Simulation summary

Task: estimate the hybrid DFT (HSE06) result for an O vacancy near the interface of orthorhombic Hf0.5Zr0.5O2(100) on amorphous SiO2 (3.0 Å into the amorphous SiO2 from interface 1, at a site bonded to 2 Si) (remark: one site in one model; this method missed its lab check).
Answer: thermodynamic transition level (+2/0) with respect to the valence band maximum of orthorhombic Hf0.5Zr0.5O2 2.36 eV, transition level below conduction band of orthorhombic Hf0.5Zr0.5O2 (+2/0) 3.21 eV, thermodynamic charge-state transition energy (+2/0) measured from the valence band top of amorphous SiO2 2.85 eV and energy from the +2/0 transition level up to the amorphous SiO2 CBM 4.62 eV